Crystal; Space group; System; Functional; Remark; Result
Cr2FeGa; F-43m; -; DFT-PBEsol; doubtful; heat of formation 0.0 eV per atom
HfPtO4; Cmmm; started as P2/m; rev-vdW-DF2; -; energy relative to the I41md phase -17.98 meV per atom
Co10FeCu; Cm, monoclinic; -; DFT-PBEsol; -; "average DOS within approximately ±0.4 eV of the Fermi level 1.042 states/eV per atom; spin polarization P close to the Fermi level -50.81 %; maximum local spin moment 2.442 Bohr magnetons"
KPtH3; P6_3/mmc, hexagonal; on the lattice of KPdH3; hybrid DFT (HSE06); -; calculated band gap 0.0 eV